First-principles data

| compound | system | method | remark | 0 K dissociation energy [eV] |
|---|---|---|---|---|
| removal of one neutral SH fragment from the free YCl₂(SH)⁻ ion to leave YCl₂⁻ | - | ωB97M-V//ωB97X-D3(BJ) | not checked against measurements | 3.82 |
| gas-phase dissociation Hf(NMe2)3(OiPr)⁻ → Hf(NMe2)2(OiPr) + NMe2⁻ | - | ωB97M-V//ωB97X-D3(BJ) | not checked against measurements; the ion is at best metastable | 2.96 |
| dissociation of gaseous MoOI₂⁺ into MoOI and I⁺ | - | ωB97M-V//ωB97X-D3(BJ) | not checked against measurements; includes a large, rough spin-orbit shift | 4.50 |
| gas-phase dissociation GeMeF3⁻ → GeMeF2 + F⁻ | - | ωB97M-V//ωB97X-D3(BJ) | not checked against measurements | 2.59 |
| the gas-phase dissociation Zn(Me-amd)2⁺ → Zn(Me-amd) + Me-amd⁺ (rearranged) | Me-amd: N,N'-dimethylacetamidinato | ωB97M-V//ωB97X-D3(BJ) | not checked against measurements | 4.95 |
| gas-phase dissociation BH2Ph⁻ → BH2 + Ph⁻ | - | ωB97M-V//ωB97X-D3(BJ) | not checked against measurements | 4.52 |
| unimolecular decomposition of the free FeI(CO) cation to I + Fe(CO)⁺ | - | ωB97M-V//ωB97X-D3(BJ) | not checked against measurements; unsure, as CCSD(T) disagrees | 2.02 |
| gas-phase dissociation MoO2(NEtMe)⁺ → MoO2 + NEtMe⁺ (rearranged) | - | ωB97M-V//ωB97X-D3(BJ) | not checked against measurements | 0.98 |